Relaxed structures from a DFT study of the reaction Si-H* + SiH3(NiPr2) → Si-SiH3* + HNiPr2 (ligand exchange on a hydrogen-ended surface) on 4H-SiC(0001), with one H on each top Si atom

They can include metastable forms, forms that only their symmetry keeps from distorting, and reference structures, such as a clean host or a free molecule. Many lattices were held, and may come from another functional. Learned potentials proposed many of the starting structures, and made any amorphous part.

A slab (54 C, 41 H, 1 N and 49 Si atoms), relaxed in r2SCAN+rVV10 with the first 36 atoms held:
145
Lattice="10.6518 0 0 -5.3259 9.2248 0 0 0 30" pbc="T T F"
H 0 0 6
H 5.326 0 6
H 2.663 1.537 6
H 7.989 1.537 6
H 0 3.075 6
H 5.326 3.075 6
H -2.663 4.612 6
H 2.663 4.612 6
H 0 6.15 6
H 5.326 6.15 6
H -2.663 7.687 6
H 2.663 7.687 6
C 0 0 7.098
C 5.326 0 7.098
C 2.663 1.537 7.098
C 7.989 1.537 7.098
C 0 3.075 7.098
C 5.326 3.075 7.098
C -2.663 4.612 7.098
C 2.663 4.612 7.098
C 0 6.15 7.098
C 5.326 6.15 7.098
C -2.663 7.687 7.098
C 2.663 7.687 7.098
Si 3.551 0 7.729
Si 8.877 0 7.729
Si 0.888 1.537 7.729
Si 6.214 1.537 7.729
Si -1.775 3.075 7.729
Si 3.551 3.075 7.729
Si 0.888 4.612 7.729
Si 6.213 4.612 7.729
Si -1.775 6.15 7.729
Si 3.551 6.15 7.729
Si -4.438 7.687 7.729
Si 0.888 7.687 7.729
C 8.877 0 9.617
C 0.886 1.536 9.616
C 6.213 1.538 9.615
C -1.777 3.077 9.616
C 3.551 3.075 9.615
C 0.888 4.612 9.615
C 6.213 4.615 9.617
C -1.775 6.15 9.616
C 3.552 6.15 9.618
C -4.439 7.687 9.617
C 0.891 7.686 9.617
C -1.776 9.223 9.616
Si 2.662 1.537 10.241
Si 7.988 1.538 10.244
Si -0.001 3.075 10.243
Si 5.326 3.077 10.245
Si -2.665 4.615 10.249
Si 2.664 4.614 10.245
Si 0.001 6.149 10.244
Si -2.665 7.685 10.249
Si 0.001 9.224 10.242
Si 5.325 9.222 10.25
Si 5.327 6.152 10.254
Si 2.667 7.687 10.251
C 2.662 1.538 12.122
C 7.988 1.538 12.127
C -0.002 3.075 12.125
C 5.327 3.077 12.128
C -2.666 4.617 12.135
C 2.663 4.614 12.128
C 0 6.149 12.128
C 5.327 6.152 12.138
C -2.665 7.684 12.134
C 2.669 7.686 12.138
C 0.001 9.223 12.124
C 5.324 9.22 12.136
Si 4.438 1.535 12.75
Si 1.775 0 12.758
Si 7.102 0 12.76
Si 9.763 1.537 12.759
Si 1.774 3.075 12.753
Si 7.103 3.077 12.758
Si -0.89 4.614 12.761
Si 4.441 4.62 12.771
Si 1.776 6.151 12.761
Si 7.091 6.151 12.794
Si -0.888 7.686 12.759
Si 4.445 7.679 12.8
C 1.778 0.003 14.646
C 4.436 1.529 14.64
C 1.77 3.071 14.647
C 7.1 0.004 14.653
C -0.892 1.543 14.65
C 7.101 3.079 14.655
C -0.885 4.614 14.654
C 4.435 4.611 14.654
C 1.777 6.149 14.657
C 7.094 6.153 14.692
C -0.881 7.687 14.652
C 4.445 7.682 14.703
Si 5.315 3.075 15.225
Si 2.667 4.606 15.236
Si 0.005 0.009 15.268
Si 5.327 0 15.261
Si 2.664 1.536 15.252
Si 7.987 1.54 15.263
Si -0.003 3.076 15.262
Si -2.662 4.62 15.269
Si 0.001 6.15 15.265
Si -2.659 7.693 15.267
Si 2.664 7.691 15.274
Si 5.316 6.124 15.49
H 2.675 1.548 16.75
H 5.299 3.043 16.711
H 2.648 4.583 16.734
H 5.326 0.01 16.755
H 0.054 0.107 16.752
H 7.985 1.542 16.759
H 0.002 3.081 16.758
H -2.626 4.585 16.764
H -0.001 6.149 16.761
H 2.589 7.699 16.763
H -2.609 7.767 16.752
H 4.327 4.451 17.875
H 4.583 7.716 17.897
H -3.752 6.532 18.107
H 6.534 4.032 18.224
Si 5.432 6.574 18.301
H 4.807 2.109 18.542
H 2.222 6.014 18.457
H 2.349 3.411 18.729
N 4.707 4.835 18.748
H 6.456 1.882 19.111
C 5.893 3.935 19.108
C 5.541 2.46 19.269
C 2.661 6.088 19.456
H 3.184 7.04 19.543
C 2.713 3.627 19.738
C 3.561 4.895 19.75
H 5.425 6.876 19.8
H 3.224 2.746 20.116
H 7.067 5.424 20.202
H 1.841 6.09 20.177
H 5.182 2.239 20.277
C 6.669 4.419 20.322
H 1.837 3.796 20.368
H 7.509 3.734 20.463
H 4.036 5.037 20.723
H 6.064 4.387 21.232

A slab (54 C, 41 H, 1 N and 49 Si atoms), relaxed in r2SCAN+rVV10 with the first 36 atoms held:
145
Lattice="10.6518 0 0 -5.3259 9.2248 0 0 0 30" pbc="T T F"
H 0 0 6
H 5.326 0 6
H 2.663 1.537 6
H 7.989 1.537 6
H 0 3.075 6
H 5.326 3.075 6
H -2.663 4.612 6
H 2.663 4.612 6
H 0 6.15 6
H 5.326 6.15 6
H -2.663 7.687 6
H 2.663 7.687 6
C 0 0 7.098
C 5.326 0 7.098
C 2.663 1.537 7.098
C 7.989 1.537 7.098
C 0 3.075 7.098
C 5.326 3.075 7.098
C -2.663 4.612 7.098
C 2.663 4.612 7.098
C 0 6.15 7.098
C 5.326 6.15 7.098
C -2.663 7.687 7.098
C 2.663 7.687 7.098
Si 3.551 0 7.729
Si 8.877 0 7.729
Si 0.888 1.537 7.729
Si 6.214 1.537 7.729
Si -1.775 3.075 7.729
Si 3.551 3.075 7.729
Si 0.888 4.612 7.729
Si 6.213 4.612 7.729
Si -1.775 6.15 7.729
Si 3.551 6.15 7.729
Si -4.438 7.687 7.729
Si 0.888 7.687 7.729
C 3.55 -0.001 9.616
C 8.876 0 9.617
C 0.887 1.537 9.616
C 6.213 1.538 9.616
C -1.776 3.076 9.616
C 3.55 3.075 9.616
C 0.888 4.613 9.616
C 6.213 4.614 9.617
C -1.775 6.15 9.617
C 3.551 6.15 9.617
C -4.439 7.687 9.617
C 0.889 7.688 9.616
Si 5.326 0 10.244
Si 10.651 -0.001 10.247
Si 2.662 1.537 10.244
Si 7.988 1.539 10.245
Si 0 3.075 10.244
Si 5.326 3.076 10.247
Si -2.664 4.614 10.247
Si 2.664 4.613 10.247
Si 0.001 6.15 10.245
Si 5.326 6.15 10.25
Si -2.664 7.687 10.247
Si 2.664 7.687 10.248
C 5.326 0 12.126
C 2.662 1.537 12.127
C 7.988 1.539 12.127
C 0 3.075 12.126
C 5.326 3.078 12.131
C -2.664 4.614 12.132
C 2.664 4.613 12.131
C 0.002 6.151 12.128
C 5.326 6.151 12.135
C -2.664 7.686 12.131
C 2.664 7.687 12.133
C 5.325 9.224 12.131
Si 1.774 -0.001 12.763
Si 7.101 0.002 12.761
Si -0.889 1.538 12.761
Si 4.438 1.538 12.758
Si 1.775 3.075 12.76
Si 7.101 3.076 12.764
Si -0.887 4.613 12.76
Si 4.439 4.616 12.773
Si 1.776 6.15 12.766
Si 7.099 6.15 12.774
Si -0.886 7.688 12.761
Si 4.44 7.685 12.775
C 4.436 1.536 14.647
C -0.883 4.614 14.65
C 7.1 0.005 14.652
C -0.891 1.541 14.65
C 1.773 3.072 14.651
C 7.101 3.077 14.657
C 4.436 4.613 14.669
C -3.55 6.15 14.672
C 1.777 6.15 14.66
C -0.883 7.688 14.651
C 4.439 7.688 14.673
C -3.552 9.223 14.655
Si -0.002 0.01 15.273
Si 5.326 0.002 15.265
Si 2.663 1.536 15.261
Si 7.988 1.539 15.27
Si -0.001 3.076 15.267
Si 5.323 3.07 15.27
Si -2.654 4.61 15.273
Si 2.657 4.606 15.277
Si 5.325 6.148 15.336
Si 0.001 6.15 15.271
Si -2.655 7.69 15.272
Si 2.657 7.694 15.274
H -0.004 0.046 16.761
H 5.324 0.01 16.756
H 2.664 1.528 16.751
H 7.99 1.536 16.761
H 5.315 3.047 16.756
H -0.005 3.077 16.757
H -2.62 4.595 16.76
H 2.634 4.581 16.765
H -0.005 6.15 16.762
H -2.625 7.706 16.761
H 2.632 7.716 16.762
Si 5.331 6.13 17.722
H 6.064 4.949 18.23
H 6.006 7.35 18.227
H 3.949 6.114 18.251
H 3.788 2.134 18.442
H 6.066 2.21 18.762
H 1.501 2.831 18.771
H 4.922 0.033 19.148
N 4.123 2.665 19.239
H 1.824 1.177 19.325
C 5.416 2.095 19.642
C 1.752 2.221 19.646
C 5.355 0.602 19.977
H 2.567 4.791 19.989
H 6.357 0.204 20.171
C 3.059 2.709 20.257
H 0.926 2.306 20.356
H 6.115 3.946 20.527
C 6.043 2.886 20.781
C 2.891 4.127 20.796
H 4.749 0.416 20.869
H 7.048 2.512 20.992
H 3.308 2.044 21.1
H 3.831 4.517 21.191
H 2.143 4.157 21.595
H 5.458 2.791 21.701

A slab (54 C, 41 H, 1 N and 49 Si atoms), relaxed in r2SCAN+rVV10 with the first 36 atoms held:
145
Lattice="10.6518 0 0 -5.3259 9.2248 0 0 0 30" pbc="T T F"
H 0 0 6
H 5.326 0 6
H 2.663 1.537 6
H 7.989 1.537 6
H 0 3.075 6
H 5.326 3.075 6
H -2.663 4.612 6
H 2.663 4.612 6
H 0 6.15 6
H 5.326 6.15 6
H -2.663 7.687 6
H 2.663 7.687 6
C 0 0 7.098
C 5.326 0 7.098
C 2.663 1.537 7.098
C 7.989 1.537 7.098
C 0 3.075 7.098
C 5.326 3.075 7.098
C -2.663 4.612 7.098
C 2.663 4.612 7.098
C 0 6.15 7.098
C 5.326 6.15 7.098
C -2.663 7.687 7.098
C 2.663 7.687 7.098
Si 3.551 0 7.729
Si 8.877 0 7.729
Si 0.888 1.537 7.729
Si 6.214 1.537 7.729
Si -1.775 3.075 7.729
Si 3.551 3.075 7.729
Si 0.888 4.612 7.729
Si 6.213 4.612 7.729
Si -1.775 6.15 7.729
Si 3.551 6.15 7.729
Si -4.438 7.687 7.729
Si 0.888 7.687 7.729
C 3.551 0 9.616
C 8.877 0 9.617
C 0.888 1.537 9.617
C 6.214 1.537 9.616
C -1.775 3.075 9.617
C 3.551 3.075 9.617
C 0.888 4.612 9.616
C 6.214 4.612 9.616
C -1.775 6.15 9.617
C 3.551 6.15 9.616
C -4.438 7.687 9.616
C 0.888 7.687 9.616
Si 0 0 10.247
Si 5.326 0 10.246
Si 2.663 1.538 10.246
Si 7.989 1.538 10.246
Si 0 3.075 10.246
Si 5.326 3.075 10.246
Si -2.663 4.612 10.246
Si 2.663 4.612 10.246
Si 0 6.15 10.246
Si 5.326 6.15 10.246
Si -2.663 7.688 10.246
Si 2.663 7.687 10.246
C 0 0 12.13
C 5.326 0 12.13
C 2.663 1.538 12.131
C 7.989 1.538 12.131
C 0 3.075 12.131
C 5.327 3.075 12.13
C -2.663 4.613 12.13
C 2.663 4.613 12.13
C 0 6.15 12.13
C 5.326 6.15 12.129
C -2.663 7.688 12.129
C 2.663 7.687 12.13
Si 1.775 0.001 12.766
Si 7.101 0 12.765
Si -0.887 1.537 12.766
Si 4.439 1.538 12.765
Si 1.776 3.076 12.766
Si 7.102 3.076 12.765
Si -0.888 4.613 12.764
Si 4.438 4.612 12.763
Si 1.776 6.15 12.765
Si -3.551 6.151 12.763
Si -0.887 7.688 12.764
Si 4.439 7.687 12.765
C 1.776 0.001 14.658
C 7.102 0.001 14.658
C -0.887 1.537 14.659
C 4.439 1.537 14.658
C 1.775 3.075 14.66
C 7.102 3.077 14.659
C -0.887 4.613 14.656
C 4.437 4.612 14.653
C -3.551 6.152 14.655
C 1.776 6.15 14.657
C -0.886 7.688 14.656
C 4.439 7.687 14.658
Si 5.327 0 15.274
Si 2.663 1.538 15.276
Si 7.989 1.538 15.275
Si 0 3.075 15.274
Si 5.325 3.076 15.271
Si -2.662 4.617 15.272
Si 2.664 4.613 15.275
Si 5.326 6.147 15.273
Si 0.001 6.15 15.273
Si -2.661 7.688 15.273
Si 2.663 7.687 15.276
Si -5.325 9.223 15.277
H 5.326 0.002 16.764
H 2.665 1.537 16.767
H 7.989 1.536 16.765
H -0.005 3.076 16.765
H 5.321 3.077 16.76
H -2.658 4.63 16.761
H 2.667 4.615 16.765
H -0.001 6.149 16.764
H 5.323 6.13 16.762
H -2.653 7.686 16.761
H 2.663 7.686 16.766
H 5.327 9.221 16.767
H 6.982 3.347 18.487
H -4.103 7.38 18.716
H 4.553 3.162 19.082
H 4.187 7.014 19.181
H 8.561 3.203 19.277
H 3.42 4.494 19.337
H -2.795 5.525 19.335
C 7.503 3.43 19.442
Si 5.568 6.909 19.723
C 4.024 3.736 19.846
C 7.355 4.834 20.025
H 7.108 2.664 20.117
N 5.951 5.272 20.078
H 3.347 3.062 20.379
C 5.009 4.402 20.804
H 5.636 7.857 20.876
H 5.603 3.614 21.283
H -1.548 4.65 21.306
C -2.6 4.941 21.382
H 3.632 5.933 21.51
H -2.648 5.964 21.765
C 4.274 5.144 21.918
H 7.58 4.282 22.118
H 3.629 4.459 22.475
H 4.977 5.605 22.615

A slab (54 C, 41 H, 1 N and 49 Si atoms), relaxed in r2SCAN+rVV10 with the first 36 atoms held:
145
Lattice="10.6518 0 0 -5.3259 9.2248 0 0 0 30" pbc="T T F"
H 0 0 6
H 5.326 0 6
H 2.663 1.537 6
H 7.989 1.537 6
H 0 3.075 6
H 5.326 3.075 6
H -2.663 4.612 6
H 2.663 4.612 6
H 0 6.15 6
H 5.326 6.15 6
H -2.663 7.687 6
H 2.663 7.687 6
C 0 0 7.098
C 5.326 0 7.098
C 2.663 1.537 7.098
C 7.989 1.537 7.098
C 0 3.075 7.098
C 5.326 3.075 7.098
C -2.663 4.612 7.098
C 2.663 4.612 7.098
C 0 6.15 7.098
C 5.326 6.15 7.098
C -2.663 7.687 7.098
C 2.663 7.687 7.098
Si 3.551 0 7.729
Si 8.877 0 7.729
Si 0.888 1.537 7.729
Si 6.214 1.537 7.729
Si -1.775 3.075 7.729
Si 3.551 3.075 7.729
Si 0.888 4.612 7.729
Si 6.213 4.612 7.729
Si -1.775 6.15 7.729
Si 3.551 6.15 7.729
Si -4.438 7.687 7.729
Si 0.888 7.687 7.729
C 3.551 -0.001 9.616
C 8.877 0 9.617
C 0.888 1.536 9.616
C 6.213 1.539 9.616
C -1.776 3.076 9.616
C 3.551 3.075 9.617
C 0.889 4.613 9.615
C 6.213 4.614 9.617
C -1.776 6.15 9.616
C 3.552 6.15 9.616
C 0.889 7.688 9.616
C 6.213 7.686 9.617
Si 5.327 0.001 10.244
Si 2.663 1.537 10.244
Si 7.988 1.538 10.244
Si 0 3.075 10.241
Si 5.326 3.078 10.248
Si 2.665 4.614 10.248
Si 7.987 4.613 10.247
Si 0 6.151 10.242
Si -2.665 7.687 10.247
Si 2.666 7.687 10.248
Si 5.326 9.222 10.249
Si 5.325 6.15 10.252
C 5.327 0.001 12.128
C 2.664 1.537 12.129
C 7.988 1.537 12.128
C 0 3.075 12.123
C 5.326 3.079 12.133
C 2.665 4.615 12.132
C 7.986 4.613 12.131
C -0.001 6.151 12.125
C 5.325 6.151 12.134
C -2.665 7.687 12.131
C 2.667 7.687 12.132
C 5.326 9.221 12.134
Si -0.888 1.537 12.756
Si 4.439 1.54 12.76
Si 1.776 3.076 12.756
Si 7.1 3.076 12.76
Si -0.887 4.613 12.753
Si 4.443 4.622 12.785
Si 1.776 6.152 12.757
Si 7.091 6.151 12.781
Si -0.888 7.688 12.757
Si 4.443 7.678 12.789
Si -3.551 9.224 12.762
Si 1.777 9.223 12.761
C -0.891 1.544 14.647
C 1.772 3.07 14.649
C -0.88 4.613 14.644
C -0.882 7.689 14.649
C 7.101 0.003 14.657
C 4.437 1.535 14.657
C 7.099 3.078 14.66
C 4.439 4.618 14.673
C 1.776 6.153 14.651
C 7.099 6.15 14.664
C 4.441 7.681 14.681
C -3.552 9.222 14.663
Si -2.659 4.626 15.241
Si 2.666 4.612 15.249
Si 5.327 0 15.263
Si 10.64 -0.001 15.254
Si 2.661 1.537 15.262
Si 7.989 1.54 15.26
Si 0 3.076 15.255
Si 5.316 3.084 15.258
Si 0.004 6.15 15.255
Si -2.66 7.674 15.253
Si 2.671 7.687 15.265
Si 5.335 6.144 15.515
H -0.022 0.081 16.744
H -2.611 4.612 16.729
H 2.594 4.604 16.733
H -2.606 7.681 16.748
H 2.663 1.546 16.76
H 7.998 1.537 16.758
H -0.005 3.078 16.754
H 5.317 3.051 16.759
H -0.004 6.145 16.754
H 2.624 7.685 16.762
H -0.003 9.223 16.76
H 5.511 5.648 18.093
H -4.017 8.184 18.276
H 6.805 3.509 18.418
H 3.806 4.075 18.376
H -2.995 5.929 18.372
H 4.146 7.904 18.521
H 3.039 5.596 18.834
H 8.461 3.781 18.935
N 5.739 5.856 19.131
Si 5.498 7.686 19.053
C 7.417 3.973 19.195
C 3.549 4.71 19.224
C 7.211 5.478 19.266
H 2.846 4.165 19.861
C 4.78 5.083 20.025
H 7.221 3.483 20.153
H 5.312 4.169 20.294
H 5.594 8.178 20.447
H -1.73 5.812 20.489
C -2.793 6.066 20.506
H -2.869 7.155 20.551
H 3.775 6.688 21.096
C 4.41 5.822 21.303
H -3.218 5.644 21.422
H 3.834 5.14 21.933
H 5.278 6.158 21.871

A slab (54 C, 41 H, 1 N and 49 Si atoms), relaxed in r2SCAN+rVV10 with the first 36 atoms held:
145
Lattice="10.6518 0 0 -5.3259 9.2248 0 0 0 30" pbc="T T F"
H 0 0 6
H 5.326 0 6
H 2.663 1.537 6
H 7.989 1.537 6
H 0 3.075 6
H 5.326 3.075 6
H -2.663 4.612 6
H 2.663 4.612 6
H 0 6.15 6
H 5.326 6.15 6
H -2.663 7.687 6
H 2.663 7.687 6
C 0 0 7.098
C 5.326 0 7.098
C 2.663 1.537 7.098
C 7.989 1.537 7.098
C 0 3.075 7.098
C 5.326 3.075 7.098
C -2.663 4.612 7.098
C 2.663 4.612 7.098
C 0 6.15 7.098
C 5.326 6.15 7.098
C -2.663 7.687 7.098
C 2.663 7.687 7.098
Si 3.551 0 7.729
Si 8.877 0 7.729
Si 0.888 1.537 7.729
Si 6.214 1.537 7.729
Si -1.775 3.075 7.729
Si 3.551 3.075 7.729
Si 0.888 4.612 7.729
Si 6.213 4.612 7.729
Si -1.775 6.15 7.729
Si 3.551 6.15 7.729
Si -4.438 7.687 7.729
Si 0.888 7.687 7.729
C 3.551 -0.001 9.616
C 8.877 0 9.617
C 0.888 1.536 9.616
C 6.213 1.539 9.616
C -1.776 3.076 9.616
C 3.551 3.075 9.617
C 0.889 4.613 9.615
C 6.213 4.614 9.617
C -1.776 6.15 9.616
C 3.552 6.15 9.617
C 0.889 7.688 9.616
C 6.213 7.686 9.617
Si 5.327 0.001 10.245
Si 2.663 1.537 10.244
Si 7.988 1.538 10.244
Si 0 3.075 10.241
Si 5.326 3.078 10.248
Si 2.665 4.614 10.248
Si 7.987 4.613 10.247
Si 0 6.151 10.243
Si -2.665 7.687 10.248
Si 2.666 7.687 10.248
Si 5.326 9.222 10.249
Si 5.325 6.15 10.252
C 5.327 0.001 12.128
C 2.664 1.537 12.129
C 7.988 1.537 12.129
C 0 3.075 12.123
C 5.326 3.079 12.133
C 2.665 4.615 12.132
C 7.986 4.613 12.131
C -0.001 6.151 12.125
C 5.325 6.15 12.134
C -2.666 7.687 12.131
C 2.667 7.687 12.133
C 5.326 9.221 12.135
Si -0.888 1.537 12.757
Si 4.439 1.539 12.761
Si 1.776 3.076 12.757
Si 7.1 3.076 12.761
Si -0.888 4.613 12.754
Si 4.443 4.622 12.786
Si 1.776 6.152 12.758
Si 7.091 6.151 12.782
Si -0.888 7.688 12.758
Si 4.443 7.678 12.79
Si -3.551 9.224 12.763
Si 1.777 9.223 12.762
C -0.891 1.544 14.648
C 1.772 3.07 14.649
C -0.88 4.613 14.645
C 7.101 0.002 14.659
C 4.437 1.534 14.657
C 7.099 3.078 14.661
C 4.439 4.618 14.675
C 1.776 6.152 14.652
C 7.098 6.15 14.666
C -0.882 7.688 14.651
C 4.441 7.681 14.682
C -3.551 9.222 14.663
Si -2.659 4.626 15.245
Si 5.326 -0.001 15.264
Si 10.641 -0.001 15.255
Si 2.661 1.537 15.262
Si 7.989 1.54 15.261
Si 0 3.076 15.255
Si 5.316 3.083 15.259
Si 2.665 4.611 15.25
Si 0.003 6.15 15.256
Si -2.661 7.674 15.255
Si 2.671 7.687 15.267
Si 5.333 6.144 15.516
H -0.018 0.08 16.744
H -2.607 4.616 16.733
H 2.594 4.602 16.735
H 2.661 1.546 16.761
H 7.998 1.536 16.759
H 5.317 3.043 16.758
H -0.003 3.08 16.754
H -0.004 6.144 16.755
H -2.608 7.684 16.751
H 2.623 7.686 16.764
H -0.004 9.223 16.76
H 5.466 5.698 18.1
H -4.02 8.211 18.295
H 6.724 3.555 18.377
H 3.887 4.002 18.389
H -3.026 5.959 18.412
H 4.143 7.972 18.524
H 3.017 5.493 18.756
H 8.378 3.78 18.925
N 5.692 5.897 19.142
Si 5.486 7.731 19.07
C 7.335 3.985 19.175
C 3.555 4.651 19.201
C 7.156 5.491 19.285
H 2.855 4.091 19.826
C 4.724 5.131 20.037
H 7.115 3.471 20.115
H 5.286 4.265 20.392
H 5.583 8.227 20.461
H -1.819 5.744 20.578
C -2.873 6.033 20.557
H -2.915 7.123 20.619
H 3.615 6.762 20.957
C 4.256 5.924 21.247
H 7.302 5.611 21.447
H 3.655 5.26 21.875
H 5.08 6.309 21.85

A slab (54 C, 41 H, 1 N and 49 Si atoms), relaxed in r2SCAN+rVV10 with the first 36 atoms held:
145
Lattice="10.6518 0 0 -5.3259 9.2248 0 0 0 30" pbc="T T F"
H 0 0 6
H 5.326 0 6
H 2.663 1.537 6
H 7.989 1.537 6
H 0 3.075 6
H 5.326 3.075 6
H -2.663 4.612 6
H 2.663 4.612 6
H 0 6.15 6
H 5.326 6.15 6
H -2.663 7.687 6
H 2.663 7.687 6
C 0 0 7.098
C 5.326 0 7.098
C 2.663 1.537 7.098
C 7.989 1.537 7.098
C 0 3.075 7.098
C 5.326 3.075 7.098
C -2.663 4.612 7.098
C 2.663 4.612 7.098
C 0 6.15 7.098
C 5.326 6.15 7.098
C -2.663 7.687 7.098
C 2.663 7.687 7.098
Si 3.551 0 7.729
Si 8.877 0 7.729
Si 0.888 1.537 7.729
Si 6.214 1.537 7.729
Si -1.775 3.075 7.729
Si 3.551 3.075 7.729
Si 0.888 4.612 7.729
Si 6.213 4.612 7.729
Si -1.775 6.15 7.729
Si 3.551 6.15 7.729
Si -4.438 7.687 7.729
Si 0.888 7.687 7.729
C 3.55 0 9.616
C 8.877 0 9.616
C 0.887 1.537 9.616
C 6.213 1.538 9.616
C -1.776 3.076 9.616
C 3.55 3.075 9.616
C 0.888 4.613 9.616
C 6.213 4.613 9.617
C 3.551 6.15 9.617
C -1.775 6.15 9.616
C -4.439 7.687 9.617
C 0.889 7.688 9.616
Si 5.326 0 10.244
Si 2.663 1.538 10.245
Si 7.988 1.538 10.244
Si 0 3.075 10.244
Si 5.325 3.076 10.247
Si -2.664 4.613 10.247
Si 2.664 4.613 10.248
Si 0 6.15 10.245
Si 5.326 6.15 10.25
Si -2.664 7.687 10.247
Si 2.664 7.687 10.247
Si -5.326 9.224 10.247
C 5.326 0 12.127
C 2.663 1.538 12.128
C 7.988 1.538 12.127
C 0 3.075 12.127
C 5.325 3.077 12.132
C -2.664 4.614 12.131
C 2.664 4.613 12.132
C 0 6.15 12.128
C 5.326 6.15 12.135
C -2.664 7.687 12.131
C 2.665 7.687 12.132
C 5.326 9.223 12.132
Si 1.775 0.001 12.764
Si 7.101 0 12.76
Si -0.888 1.538 12.76
Si 4.438 1.538 12.762
Si 1.775 3.075 12.762
Si 7.101 3.076 12.762
Si -0.888 4.613 12.761
Si 4.439 4.616 12.775
Si 1.775 6.15 12.764
Si 7.098 6.15 12.774
Si -0.888 7.688 12.762
Si 4.44 7.685 12.775
C 1.776 0.002 14.655
C 7.099 0.001 14.652
C -0.889 1.54 14.651
C 4.437 1.536 14.653
C 1.774 3.073 14.653
C 7.101 3.075 14.652
C -0.885 4.613 14.652
C 4.438 4.614 14.672
C -3.55 6.151 14.671
C 1.775 6.151 14.655
C -0.886 7.688 14.654
C 4.439 7.688 14.672
Si 0.001 0.007 15.271
Si 5.326 0 15.269
Si 2.663 1.538 15.272
Si 7.988 1.538 15.261
Si 0 3.076 15.268
Si 5.327 3.07 15.271
Si -2.658 4.609 15.272
Si 2.656 4.611 15.272
Si 0 6.15 15.27
Si 5.328 6.15 15.341
Si -2.659 7.692 15.272
Si 2.658 7.69 15.272
H 0.011 0.036 16.759
H 5.328 0.001 16.759
H 2.667 1.541 16.763
H 7.987 1.531 16.753
H 5.343 3.05 16.761
H -0.001 3.073 16.759
H -2.647 4.583 16.76
H 2.626 4.606 16.76
H -0.004 6.147 16.761
H -2.645 7.715 16.761
H 2.634 7.696 16.763
Si 5.347 6.139 17.736
H 4.595 4.967 18.242
H 6.733 6.091 18.249
H 4.693 7.367 18.252
H 7.246 2.589 18.446
H -1.478 3.813 18.636
H 9.399 1.34 18.776
H 4.977 1.96 19.016
H 6.171 0.666 19.245
N 7.359 3.126 19.301
C -1.85 3.294 19.53
C -1.08 1.975 19.65
H -0.003 2.155 19.726
C 5.623 1.468 19.753
C 6.577 2.482 20.37
H 4.98 1.016 20.512
H 9.271 1.414 20.541
H 5.072 4.02 20.529
H -2.127 5.139 20.633
C -1.581 4.197 20.726
H -0.513 4.418 20.799
H 7.244 1.94 21.06
C 5.799 3.519 21.175
H 6.459 4.284 21.589
H -1.881 3.715 21.662
H 5.261 3.046 22.002

A slab (54 C, 41 H, 1 N and 49 Si atoms), relaxed in r2SCAN+rVV10 with the first 36 atoms held:
145
Lattice="10.6518 0 0 -5.3259 9.2248 0 0 0 30" pbc="T T F"
H 0 0 6
H 5.326 0 6
H 2.663 1.537 6
H 7.989 1.537 6
H 0 3.075 6
H 5.326 3.075 6
H -2.663 4.612 6
H 2.663 4.612 6
H 0 6.15 6
H 5.326 6.15 6
H -2.663 7.687 6
H 2.663 7.687 6
C 0 0 7.098
C 5.326 0 7.098
C 2.663 1.537 7.098
C 7.989 1.537 7.098
C 0 3.075 7.098
C 5.326 3.075 7.098
C -2.663 4.612 7.098
C 2.663 4.612 7.098
C 0 6.15 7.098
C 5.326 6.15 7.098
C -2.663 7.687 7.098
C 2.663 7.687 7.098
Si 3.551 0 7.729
Si 8.877 0 7.729
Si 0.888 1.537 7.729
Si 6.214 1.537 7.729
Si -1.775 3.075 7.729
Si 3.551 3.075 7.729
Si 0.888 4.612 7.729
Si 6.213 4.612 7.729
Si -1.775 6.15 7.729
Si 3.551 6.15 7.729
Si -4.438 7.687 7.729
Si 0.888 7.687 7.729
C 3.551 0 9.616
C 8.877 0 9.616
C 0.888 1.538 9.616
C 6.214 1.537 9.616
C -1.775 3.075 9.616
C 3.551 3.075 9.616
C 0.888 4.612 9.617
C 6.214 4.613 9.616
C -1.775 6.15 9.616
C 3.551 6.15 9.617
C -4.438 7.688 9.616
C 0.888 7.687 9.616
Si 0 0 10.247
Si 5.326 0 10.246
Si 2.663 1.538 10.246
Si 7.989 1.537 10.246
Si 0 3.075 10.246
Si 5.326 3.075 10.246
Si -2.663 4.612 10.246
Si 2.663 4.612 10.246
Si 0 6.15 10.246
Si 5.326 6.15 10.246
Si -2.663 7.687 10.246
Si 2.663 7.687 10.246
C 0 0.001 12.13
C 5.326 0 12.129
C 2.663 1.538 12.129
C 7.989 1.537 12.13
C 0.001 3.075 12.13
C 5.326 3.075 12.13
C -2.663 4.613 12.13
C 2.663 4.613 12.13
C 0 6.15 12.13
C 5.326 6.151 12.13
C -2.663 7.688 12.13
C 2.663 7.687 12.13
Si 1.775 0.001 12.765
Si 7.101 0 12.765
Si -0.887 1.538 12.766
Si 4.438 1.537 12.764
Si 1.776 3.075 12.766
Si 7.101 3.075 12.765
Si -0.887 4.612 12.765
Si 4.438 4.613 12.764
Si 1.776 6.15 12.766
Si -3.55 6.15 12.764
Si -0.887 7.687 12.764
Si 4.438 7.688 12.765
C 1.776 0.001 14.657
C 7.102 0 14.658
C -0.887 1.538 14.658
C 4.438 1.536 14.655
C 1.776 3.075 14.659
C 7.101 3.075 14.657
C -0.888 4.612 14.657
C 4.439 4.613 14.656
C -3.551 6.15 14.656
C 1.775 6.15 14.658
C -0.887 7.687 14.657
C 4.439 7.688 14.657
Si 0 0 15.276
Si 5.326 0 15.275
Si 2.664 1.538 15.275
Si 7.99 1.538 15.276
Si 0 3.075 15.276
Si 5.325 3.074 15.271
Si -2.663 4.613 15.272
Si 2.664 4.613 15.276
Si 0 6.149 15.275
Si 5.326 6.151 15.272
Si -2.663 7.688 15.27
Si 2.664 7.688 15.276
H 5.325 0.002 16.766
H 2.667 1.537 16.766
H 7.991 1.538 16.767
H -0.001 3.077 16.767
H 5.319 3.069 16.758
H -2.659 4.617 16.762
H 2.664 4.612 16.766
H -0.002 6.149 16.766
H 5.326 6.156 16.763
H -2.663 7.688 16.76
H 2.667 7.686 16.766
H -5.326 9.223 16.766
H 7.005 3.275 18.547
H 4.659 4.626 18.569
H 6.673 5.398 18.634
H -1.818 6.616 18.776
H -4.014 7.866 18.783
H 6.105 1.908 19.204
H 3.92 3.173 19.243
C 6.648 2.819 19.475
C 4.456 4.092 19.502
H -1.711 4.998 19.501
C 6.958 5.871 19.583
C -2.172 5.985 19.598
H 5.207 7.157 19.556
C 6.295 7.247 19.617
H 7.521 2.542 20.073
H 3.797 4.717 20.112
C 5.75 3.778 20.255
H -1.826 6.429 20.536
H -4.11 7.778 20.542
N 6.475 4.991 20.657
H 5.469 3.269 21.187
Si 6.393 5.463 22.304
H -3.236 6.503 22.57
H 5.075 6.02 22.73
H 6.649 4.273 23.154
